Simulation summary

Compound	Symmetry	System	Functional	Result
CaTiF6	C2/m	-	HSE06	minimum nearest-neighbour distance 1.864 Å
monoclinic Zn3NiPt	C2/c	(001) facet, 8.6 Å thick film	LDA	workfunction 5.09 eV
HfCo4Ag	F-43m	neutral Ag-on-Hf antisite, 24-atom cell, from the pure elements	PBEsol	energy of formation 3.02 eV
hexagonal AlGa2N2P	P63mc	Si on the P site, 1 in every 6 substituted	HSE06	substitutional energy 1.71 eV